We ran revPBE on the (10-10) surface plane of In1 Mg5 (P-62m, hexagonal) (14.4 Å thick film) (remark: doubtful: it includes the strain energy of another functional's geometry) and found that its E_surf is 0.77 J/m². We ran r2SCAN on the (0 1 0) surface plane of Pb1 S1 Sn1 Te1 (Cm, monoclinic) (6.6 Å thick film) and found that its calculated energy gap is 0.56 eV. When a sheet of antimony phosphide (SbP) (Aem2, orthorhombic) (3 monolayers) is calculated with PBE+D3(BJ) (remark: doubtful), the density of electronic states g(E) within roughly 0.2 eV on either side of the Fermi level is 0.100 states/eV per atom. We ran MACE-MPA-0 (machine-learned potential) on the (10-10) surface plane of C3 Hf1 Ti2 (P-3m1, trigonal) (5.5 Å thick film) and found that its E_surf is 3.70 J/m². We ran PBE on a (110) film of TiN (about 9 Å thick, with Cr for the outermost Ti) and found that its mean NN distance is 1.987 angstrom, its distance between the outermost atomic planes is 7.365 angstrom and its nearest-neighbor distance between a substituted site and the rest of the film is 1.891 angstrom. When aluminum incorporated on the germanium sublattice (Al_Ge) (4-fold site) in ordered Ge1.5Si1.5N4 (Imm2, orthorhombic) (on 1 of 6 sublattice sites) is calculated with SCAN (remark: doubtful: it includes the strain energy of another functional's geometry), the ΔE_sub is -1.14 eV. When neutral antisite nickel on the silicon sublattice (Ni_Si) in Ni1 Si1 V1 (F-43m, cubic) (calculated in a cell of 24 atoms) is calculated with PBE, the M_tot per cell is 3.15 μ_B and the highest spin moment of any atom is 1.044 μ_B. When a sheet of Ga2TeS is calculated with r2SCAN, the electron affinity (EA) is 3.72 eV. We ran HSE06 on K2TiF6 (P-3m1) and found that its calculated widest band gap in the vicinity of the Fermi level is 7.168 eV and its calculated occupied-unoccupied gap is 7.168 eV. When a sheet of Bi1 Sb1 Se2 Te1 (R3m, rhombohedral) (1L nanosheet) is calculated with MACE-MPA-0+D3(BJ) (machine-learned potential), the formation enthalpy is -0.22 eV/atom. We ran LDA on manganese incorporated on the cobalt sublattice (Mn_Co) in Al4 Co1 Ni3 (R-3m, rhombohedral) (on 1 of 4 sublattice sites) and found that its density of electronic states g(E) within roughly 0.4 eV on either side of the Fermi level is 0.542 states/eV per atom. When Sb substituting for Se (site 2 of 2) in Cd2Zn2Se3Te (Pmm2) (1 in 12) is calculated with PBE, the lattice parameter a is 4.261 angstrom, the unit-cell parameter b is 8.591 angstrom, the c lattice constant is 6.189 angstrom, the mean dopant-site bond length (CN = 4) is 2.673 angstrom and the change in average atomic volume is 1.263 %.